Computed values

Formula, Symmetry, Case, Theory, Remark, Result
CuAu-I ordered In₀.₅Ga₀.₅As, No. 115, "As-site vacancy neighboring H at an interstitial site, In and Ga in alternate (001) planes (the real alloy is mostly random), charge 0, atom: As with 2 Ga at 2.41 to 2.49 Å and 2 In at 2.65 to 2.66 Å, 4.0 Å from the defect", r²SCAN, the vacancy's electrons may be shared out unevenly, ground-state Bader charge of As -0.69 e; change in As Bader charge relative to the perfect crystal 0.00 e
GaAs, -, "As on the Ga site neighboring a Ga-site vacancy, charge -1", r²SCAN, -, "As Bader charge (one atom, 3.9 Å from the defect center) -0.53 e; As Bader charge (one atom, 4.3 Å from the defect center) -0.47 e; mean Bader charge on 2 Ga atoms at 4.4 Å from the defect centre 0.64 e; mean Bader charge on 2 Ga atoms at 5.2 Å from the defect centre 0.64 e; Ga Bader charge (one atom, 5.8 Å from the defect center) 0.65 e"
hexagonal Ru, No. 194, As_Ru at the (101̄2) CTB, r²SCAN, -, "net Bader charge on As at the tighter of the fault-plane sites -0.12 e; first-neighbour distance of As at the tighter site in the fault plane 2.517 Å; arsenic Bader net charge away from the fault (bulk-like site) -0.16 e; distance between As and its closest neighboring atom, far from the fault 2.653 Å; ΔV_rel at a site remote from the fault plane 1.2 Å^3"
hexagonal InN, No. 186, "substitutional As on the In site at the (101̄0) IDB*, charge 0", r²SCAN, -, "Bader charge of As at the site nearest the fault plane 2.11 e; nearest-neighbour distance of As at the site closest to the fault plane 1.853 Å; arsenic Bader net charge away from the fault (bulk-like site) 2.11 e; distance between As and its closest neighboring atom, far from the fault 1.859 Å; ΔV_rel at a site remote from the fault plane -4.0 Å^3"